pentatitanium trisilicide (Ti5Si3) (No. 193), O at a vacancy of Si near Si on Ti's site, replacing one 4d Ti atom
functional: r²SCAN
remark: probably only metastable against splitting into two defects
O offset from the closest perfect-lattice Si site: 1.06 angstrom